DFT results

crystal; space group; theory; remark; highest phonon wavenumber at q = 0 (without LO–TO splitting) [cm⁻¹]
ordered PTe₀.₅Se₀.₅; R-3m; optB88-vdW; without LO-TO splitting; 250
NbSTe; P-6m2; rVV10; without LO-TO splitting; 351